Simulation summary

* AlB2-type ScB2 in P6/mmm, Sn substituting for Sc, 1 in 8: r2SCAN meta-GGA substitution energy 4.91 eV